K2NiSb2 (space group Cmcm, no. 63); r2SCAN; shear modulus: 11 GPa; Young's modulus E: 28 GPa